| Compound | Symmetry | Case | Functional | Remark | ΔE<sub>sub</sub> [eV] |
|---|---|---|---|---|---|
| VNbC2 | P-6m2 | B substituting for C, 1 in 18 | DFT-PBEsol | - | -0.03 |
| HfTiTe<sub>4</sub> | P-3m1, No. 164 | niobium on the hafnium site, 1 in every 4 substituted | DFT-PBE | doubtful: it includes the strain energy of another functional's geometry | 1.49 |
| TiMo<sub>7</sub>N<sub>8</sub> | P3m1, No. 156 | carbon on the nitrogen site (site 2 of 4), 1 in every 16 substituted | DFT-PBE | - | 0.80 |
| SnSi<sub>2</sub>O<sub>6</sub> | C2, No. 5 | chlorine on the oxygen site (site 2 of 3), 1 in every 24 substituted | PBE+D3(BJ) | doubtful: it includes the strain energy of another functional's geometry | 4.38 |
| Mg<sub>3</sub>Zn<sub>3</sub>S<sub>5</sub>Se | P3m1, No. 156 | antimony on the zinc site (site 1 of 3), 1 in every 12 substituted | DFT-PBEsol | - | 3.29 |
| TaNbCo<sub>4</sub> | F-43m, No. 216 | tungsten on the niobium site, 1 in every 4 substituted | PET-OMat-S (machine-learned potential) | - | 0.52 |
| AuBr (gold monobromide) | - | sulfur on the bromine site in a sheet, 1 in every 18 substituted | r2SCAN+D3(BJ)-ATM | doubtful: it includes the strain energy of another functional's geometry | 1.14 |
| Hf<sub>3</sub>TiN<sub>2</sub> | Cc, No. 9 | bismuth on the titanium site, 1 in every 6 substituted | DFT-PBE | - | 3.80 |